Simulation summary

* Bi₂Sb₄Se₆Te₃, ultrathin sheet, strained -2.4% along both in-plane axes: PBE electron affinity (EA) 4.51 eV
* tungsten ditelluride, ultrathin sheet, uniaxially strained in-plane by -0.8%, normal to a shortest lattice vector: HSE06@PBE (remark: doubtful: the step to a band edge, which was taken from another method's bands, may not hold here) electron affinity (EA) 3.11 eV
* MoWS₄, ultrathin sheet, strained +1% along both in-plane axes: r2SCAN electron affinity (EA) 4.39 eV
* gallium selenide, ultrathin sheet, uniaxial strain of +1.6% parallel to the shortest primitive vector: PBEsol electron affinity (EA) 3.89 eV
* BiGe₂SbS₅, ultrathin sheet, strained +2.25% along both in-plane axes: PBE (remark: doubtful) electron affinity (EA) 5.29 eV
* InS, sheet, +1.6% biaxial strain in its plane: PBE+D3 electron affinity (EA) 4.60 eV
* MoSSe, ultrathin sheet: LDA electron affinity (EA) 4.01 eV
* GST124, ultrathin sheet: LDA (remark: doubtful) electron affinity (EA) 5.04 eV
* SnO, sheet, +2.4% uniaxial strain along a shortest lattice vector: PBE electron affinity (EA) 2.37 eV
* Bi₂SSeTe, ultrathin sheet, strained +0.75% along both in-plane axes: HSE03 (remark: doubtful) electron affinity (EA) 4.64 eV
* BiScSe₂Te, ultrathin sheet: MS2 (remark: doubtful) electron affinity (EA) 4.08 eV
* BiSb3S6, sheet, -0.8% biaxial strain in its plane: LDA electron affinity (EA) 5.26 eV
* In₆TeS₂Se₃, ultrathin sheet: LDA electron affinity (EA) 4.72 eV
* arsenic triselenide, ultrathin sheet: r2SCAN electron affinity (EA) 4.51 eV
* PtHfS₂Se₂, ultrathin sheet, strained +0.8% along both in-plane axes: PBEsol (remark: doubtful) electron affinity (EA) 5.19 eV
* cadmium bromide, ultrathin sheet: PBEsol electron affinity (EA) 3.85 eV
* Ga₂SeS, ultrathin sheet, strained +1% along both in-plane axes: PBE (remark: doubtful) electron affinity (EA) 4.28 eV
* BiSbTe₃, ultrathin sheet, strained +1.5% along both in-plane axes: HSE06@PBE electron affinity (EA) 4.33 eV
* GeSb₂Se₄, ultrathin sheet: r2SCAN (remark: doubtful) electron affinity (EA) 4.68 eV
* Pb₃Ge₅S₃Se₅, ultrathin sheet, at the lattice parameters of Sn₃Ge₅S₃Se₅: PBEsol (remark: doubtful) electron affinity (EA) 4.36 eV
* MgZnCl4, sheet: HSE06 electron affinity (EA) 2.33 eV
* Ga₂Tl₂SSe₃, ultrathin sheet: PBE (remark: doubtful) electron affinity (EA) 5.33 eV
* W2Se3Te, sheet, +3% uniaxial strain in its plane, at right angles to a shortest lattice vector: HSE06@PBE (remark: doubtful) electron affinity (EA) 3.42 eV
* ZnSnSe₂, ultrathin sheet, at the lattice parameters of SnZnS₂: r2SCAN (remark: doubtful) electron affinity (EA) 3.80 eV
* Ga₄N₃Cl₃, ultrathin sheet, uniaxially strained by +2% along a shortest lattice vector, transverse dimensions unchanged: LDA (remark: doubtful) electron affinity (EA) 4.68 eV
* BiSbSeTe2, sheet, -3% biaxial strain in its plane: PBE (remark: doubtful) electron affinity (EA) 4.07 eV
* HSnPS₃, ultrathin sheet: HSEsol electron affinity (EA) 3.50 eV
* SnSb₂Te₄, ultrathin sheet: HSE06 electron affinity (EA) 4.29 eV
* Mo2SSe3, sheet, +2.25% biaxial strain in its plane: HSE06@PBE (remark: doubtful) electron affinity (EA) 3.58 eV
* MoWTe₄, ultrathin sheet, strained -0.8% along both in-plane axes: LDA electron affinity (EA) 3.81 eV
* WS2, sheet, -1% biaxial strain in its plane: HSE06 electron affinity (EA) 3.77 eV
* As₄Se₃S₃, ultrathin sheet: PBE0@PBE (remark: doubtful) electron affinity (EA) 3.04 eV